First-principles data

We ran r²SCAN+U on monoclinic Fe3MnO16P4 in No. 6 and found that its magnetization M is 0.00 μB per atom.

We ran r²SCAN+U on triclinic Co3Li4Ni3O12 in No. 2 and found that its magnetization M is 0.00 μB per atom.